Simulation summary

When PrB2O4Cl [P-1] is calculated with r2SCAN+rVV10, the B_0 is 87 GPa.
When GaV2O4 [I41/amd, no. 141] is calculated with r2SCAN+U, the B_0 is 207 GPa.